DFT results

Within r2SCAN ΔSCF on r2SCAN+rVV10 geometries, a surface Ru atom (bonded to 3 H and 9 Ru, and to O of the adsorbate; 0.1 Å above the adsorbate-free surface's top heavy atom; one of 2 alike) beside intact adsorbed RuO4 on Ru(0001)-(1×1)-H with H in all fcc hollows (coverage 0.99 per nm²) (remark: its lab check passed, but had no case like this; at best metastable, as a reacted form is lower) is found to have a Ru 3d5/2 core-level binding energy (CLBE, Fermi-level reference, aligned to one measured peak) of 279.98 eV, a XPS chemical shift of Ru 3d5/2 from the substrate component of -0.02 eV, an initial-state contribution to the Ru 3d5/2 core-level shift relative to the substrate peak of 0.08 eV and a final-state contribution to the Ru 3d5/2 core-level shift relative to the substrate peak of -0.10 eV.